1. C$_{49}$-TiSi$_2$ contact on Si(111), with O segregated at the interface: r2SCAN interfacial energy σ 0.39 J/m2
2. HfB$_2$ contact on AlGaAs$_2$(110): r2SCAN interfacial energy σ 1.76 J/m2
3. Mo$_3$Si contact on In$_2$AsP(001): r2SCAN interfacial energy σ 1.28 J/m2
4. Rh$_2$Si contact on SiGe(110): r2SCAN interfacial energy σ 0.40 J/m2